compound  system  functional  remark  decadic logarithm of the barrier-crossing frequency per vacant site in s⁻¹ from the gas at 1 Torr and 25 °C  decadic logarithm of the barrier-crossing frequency per vacant site in s⁻¹ from the gas at 1 Torr and 250 °C  decadic logarithm of the barrier-crossing frequency per vacant site in s⁻¹ from the gas at 1 Torr and 600 °C  log10 of the rate constant in s⁻¹ for reaction from the adsorbed state at 25 °C  log10 of the rate constant in s⁻¹ for reaction from the adsorbed state at 250 °C
slab of Si(111) whose top-layer atoms are each capped with one F  etch step (*Si)3SiF + MeOH(g) → (*Si)3Si(OCH3) + HF(g) (MeOH replacing F), 1.15 nm² supercell  transition-state theory on HSE06-D3(BJ)//r2SCAN+rVV10 with a CCSD(T) cluster correction  r2SCAN+rVV10 missed its lab check on barriers  -11.2  -5.9  -3.0  -3.5  3.3